Simulation summary

Task: estimate the r2SCAN+rVV10 result for the (10-14) surface of RbInO2 (space group R-3m).
Answer: surface energy 0.6 J/m2

Q: What does r2SCAN+rVV10 give for C15 Fe2Y(111) surface (space group Fd-3m, #227)?
A: The surface energy is 1.7 J/m2.

Q: What does r²SCAN give for Ru2SiW(301) surface (space group I4/mmm, #139) (remark: perhaps lowered by a distortion)?
A: The surface energy is 1.5 J/m2.

Q: What does r²SCAN give for Ba2CF2N2(0001) surface (space group P-3m1, #164)?
A: The surface energy is 0.4 J/m2.

Task: estimate the r²SCAN result for Al2FeMn(102) surface (space group Pmmm, #47).
Answer: surface energy 1.9 J/m2

Q: What does r2SCAN+U give for MnO8Sn2Sr2(110) surface (space group C2/m, #12)?
A: The surface energy is 1.1 J/m2.

Task: estimate the r²SCAN result for AlInMgO4(111) surface (space group Cmcm, #63).
Answer: surface energy 1.5 J/m2

Q: What does r²SCAN give for Al2Ca3O6(110) surface (space group P1, #1)?
A: The surface energy is 1.2 J/m2.

Q: What does r²SCAN give for the (103) surface of YFe2Si2 (space group I4/mmm)?
A: The surface energy is 1.6 J/m2.

Q: What does r²SCAN give for the (102) surface of MnFe4 (space group Fmmm)?
A: The surface energy is 2.2 J/m2.

Task: estimate the r²SCAN result for Rh2Y2Zn(112) surface (space group Immm, #71).
Answer: surface energy 1.3 J/m2

Q: What does r2SCAN+rVV10 give for the (110) surface of NdGaSi (space group I41md)?
A: The surface energy is 1.3 J/m2.

Q: What does r²SCAN give for the (100) surface of Lu3Pd2Ga9 (space group Immm)?
A: The surface energy is 1.1 J/m2.

Q: What does r²SCAN give for the (131) surface of MnPd5 (space group Cmmm)?
A: The surface energy is 1.5 J/m2.

Task: estimate the r2SCAN+rVV10 result for In7Se20W(1-10) surface (space group P1, #1).
Answer: surface energy 0.1 J/m2

Q: What does r²SCAN give for Cr3SiTi2(20-21) surface (space group P63/mmc, #194) (non-spin-polarized)?
A: The surface energy is 2.9 J/m2.

Q: What does r2SCAN+rVV10 give for Ga2GeTe(102) surface (space group I-42d, #122)?
A: The surface energy is 0.8 J/m2.

Task: estimate the r²SCAN result for CuGe2Li2(10-11) surface (space group R-3m, #166).
Answer: surface energy 0.2 J/m2

Q: What does r²SCAN give for CdS4Sc2 thiospinel(100) surface (alternative slab cut) (remark: may be polar)?
A: The surface energy is 0.8 J/m2.

Q: What does r²SCAN give for Ga2PdTb(021) surface (space group Cmcm, #63)?
A: The surface energy is 1.4 J/m2.

Task: estimate the r²SCAN result for Sb2Ti(211) surface (space group I4/mcm, #140).
Answer: surface energy 0.9 J/m2

Q: What does GGA-PBEsol give for O2ScY(01-12) surface (space group R-3m, #166)?
A: The surface energy is 0.9 J/m2.

Q: What does r²SCAN give for IrO5Sr2(001) surface (space group Pnma, #62)?
A: The surface energy is 0.7 J/m2.

Task: estimate the r²SCAN result for CaO3PbSn(001) surface (space group Pnma, #62).
Answer: surface energy 0.5 J/m2

Task: estimate the r²SCAN result for the (12-32) surface of LaScO3 (space group R-3c).
Answer: surface energy 1.4 J/m2

Q: What does r²SCAN give for B3FeMn(151) surface (space group Cmcm, #63)?
A: The surface energy is 2.1 J/m2.

Task: estimate the r²SCAN result for GaN2Zr4(0001) surface (space group P63/mmc, #194).
Answer: surface energy 2.0 J/m2

Task: estimate the r²SCAN result for HoKO2(10-14) surface (space group R-3m, #166).
Answer: surface energy 0.7 J/m2

Q: What does r2SCAN+rVV10 give for O12TeY6(21-31) surface (space group R-3, #148)?
A: The surface energy is 1.4 J/m2.

Q: What does r²SCAN give for the (111) surface of LiRh2Ge (space group Fm-3m)?
A: The surface energy is 1.9 J/m2.

Q: What does r²SCAN give for the (20-21) surface of Hf3GeC2 (space group P63/mmc)?
A: The surface energy is 2.2 J/m2.

Task: estimate the r2SCAN+rVV10 result for Hg4Se6Si(11-1) surface (space group Cc, #9).
Answer: surface energy 0.3 J/m2